We ran r²SCAN on double perovskite LiBa2OsO6 and found that its mass loss as O2 in the first decomposition step is 9.9 %.
We ran r2SCAN+U on LiNiO2 [I41/amd] and found that its mass loss as O2 in the first decomposition step is 8.2 %.